At the r2SCAN+rVV10 level, the (021) surface plane of orthorhombic SrCs2F4 [Pbam] shows a surface energy σ of 0.43 J m-2.
At the r2SCAN, against HSE06's band edges level, H_i in tetragonal B2AsP [P-4m2] shows a donor depth below E_c of 1.01 eV, a trap depth of the deepest defect level, relative to the nearest band edge of 0.60 eV, an acceptor ionization energy ΔE_A from the valence band edge of 1.38 eV and a formation energy of interstitial H⁺ with the Fermi level at the valence band maximum of 2.39 eV.
At the r2SCAN level, the (109) surface plane of tetragonal Au2CuZr6 [I4/mmm] shows a vacuum work function of 3.88 eV.
At the r2SCAN+U level, monoclinic Mg7Mo8O32 [C2] shows a volume per atom of 13.7 Å³/atom.
At the r2SCAN level, tetragonal Zn6Pd2Rh6Te [P-4m2] shows a volume per atom of 14.5 Å³/atom.
At the r2SCAN+rVV10 level, the (011) surface of GeSe2 [I212121] shows a surface energy σ of 0.26 J m-2.
At the r2SCAN+rVV10 level, Cu2MoTe4 [I-42m] shows a magnetization M of 0.00 μB per atom.
At the r2SCAN level, the (101) surface plane of orthorhombic SrLi2Br4 [Imma] shows an ionization potential of 6.75 eV.
According to r2SCAN, trigonal Ga2Pt3Si4 [P-3m1] has a magnetization M of 0.00 μB per atom.
At the r2SCAN level, cubic Tc27Ti26La [Pm-3m] shows a magnetization M of 0.00 μB per atom.
According to r2SCAN, tetragonal Al8Ta3Ti [P4/mmm] (remark: the magnetic order is undecided) has a magnetization M of 0.02 μB per atom.
According to r2SCAN, a neutral N vacancy in CaInN [P63mc] has a vacancy-induced Δμ_tot of 0.00 Bohr magnetons.
At the r2SCAN level, HfTi2CN2 [C2/m] shows a magnetization M of 0.00 μB per atom.
At the r2SCAN+rVV10 level, cubic In2PtNa [Fm-3m] shows a mass density of 9.87 g/cc, an E_coh per atom of 3.54 eV atom⁻¹ and a total DOS at the Fermi energy of 0.249 per eV per atom.
According to r2SCAN+U, rhombohedral AlNi2RbO6 [R-3] has a calculated minimum vertical gap between the valence and conduction bands of 2.19 eV.
According to r2SCAN, orthorhombic CaSiN2 has a G of 88 GPa and a Young modulus of 219 GPa.